formula	symmetry	case	theory	remark	result
ordered Ba0.5Sr0.5Bi2O6	C2/m, #12	-	r2SCAN meta-GGA	-	mean distance from Sr to its 6 nearest neighbours 2.620 Å; mean distance from Ba to its 6 nearest neighbours 2.678 Å
ordered Ga2Se1.5Te1.5	Cm, #8	-	PET-OMAD-S (machine-learned potential)	-	shear modulus (Hill average) 18.73 GPa; Young's modulus (Hill average) 45.63 GPa; Poisson's ratio (Hill average) 0.218; longitudinal speed of sound in a polycrystal 3.102 km/s; transverse speed of sound in a polycrystal 1.862 km/s; elastic Debye temperature 202.9 K
Cu7In6	R-3m	(10-11) surface, 8.9 Å film	AM05	-	density of states within about 0.2 eV of the Fermi level 0.298 states/eV per atom
1T-ZrTe2	P-3m1, #164	-	HSE06 hybrid DFT	-	density of states within about 0.4 eV of the Fermi level 0.168 states/eV per atom
Mn14FeCo	P4/mmm	neutral Mn vacancy (site 4 of 5), 32-atom cell, from the pure elements	r2SCAN meta-GGA	doubtful: the cell may not be fully relaxed	formation energy 0.60 eV
Zn25Cd2	C2/m, #12	close pair	r2SCAN meta-GGA	-	density of states within about 0.4 eV of the Fermi level 0.195 states/eV per atom; interaction energy of the pair (negative for attraction) 0.012 eV
Fe2NiGa inverse Heusler alloy	-	(110) face, 8.0 Å film	N12	-	density of states within about 0.2 eV of the Fermi level 0.817 states/eV per atom; spin polarisation near the Fermi level -35.80 %; largest spin moment on one atom 2.601 μB
Ta3Mo2Fe	P4/mmm, #123	(110) face, 6.7 Å film	r2SCAN meta-GGA	doubtful	largest spin moment on one atom 2.548 μB
Co2Si3	-	(0001) film, about 9 Å thick	HSE06 hybrid DFT	-	density of states within about 0.2 eV of the Fermi level 0.419 states/eV per atom
MoRu3Ni2	Amm2, #38	-	HSE06 hybrid DFT	doubtful: it includes the strain energy of another functional's geometry	formation energy 0.14 eV per atom
Ru2Co3	-	(001) film, about 13 Å thick ({110} on the underlying cubic axes), with Pd for the outermost Ru	HSE06 hybrid DFT	-	work function 4.10 eV
Ta2NiSi2	C2/m, #12	-	r2SCAN meta-GGA	-	density of states within about 0.2 eV of the Fermi level 0.164 states/eV per atom